Simulation summary

Formula  Symmetry  Theory  Hole eff. mass (ab plane) [m_e]  Hole effective mass along the c axis [m_e]
Fr-K-Ga compound FrK2Ga9  I-4m2  r2SCAN  0.19  1.1